Calculated properties

- glassy Zn<sub>2</sub>SiO<sub>4</sub>, reaction Si-O + H2 → Si-H + H-O of one molecule with one Si-O bond, one typical site, d(Si–O) = 1.68 Å, ∠Si–O–X = 87°, 108° and 108° to this bond, attacked Si coordination 4 O, leaving O coordination 1 Si + 3 Zn: r2SCAN on r2SCAN+rVV10 geometries (remark: barely checked against measurements; a learned potential made the glass; other bonds change too; probably about 0.2 eV too low, to judge by coupled cluster on molecules; the search is unsure in glasses with a metal; reducing the cations instead may be far more favourable; the highest of 2 saddles) TS energy (relative to the isolated molecule and bare glass) 2.50 eV, activation barrier ΔE‡ referenced to the molecule's most stable precursor state at the bond 2.34 eV